Crystal; Symmetry; Case; Theory; Remark; Axial hyperfine parameter b of ⁹¹Zr (defined by A∥ = a + 2b) [MHz]
monoclinic zirconium oxide; -; C substitutional on O (C(O)), charge +3, spin 1/2, on the O site with 3 Zr at a mean 2.09 Å, about C1 symmetry, nucleus: Zr with 6 O at 2.03 to 2.32 Å and 1 C at 2.48 Å, 2.48 Å from the atom with the most spin; hybrid DFT (HSE06); the isotropic part lacks core polarization; -7.65
HfZrO₄ (hafnium zirconate); Pc, #7; vacancy–vacancy complex (Va(O)–Va(Zr)), polar orthorhombic phase, Hf and Zr in alternate (001) planes, charge -1, spin 1/2, on the O site with 1 Hf and 2 Zr at a mean 2.11 Å, about C1 symmetry, nucleus: Zr with 8 O at 2.04 to 2.73 Å, 2.73 Å from the atom with the most spin; hybrid DFT (HSE06); "this charge is never the stable one; the isotropic part lacks core polarization"; 0.26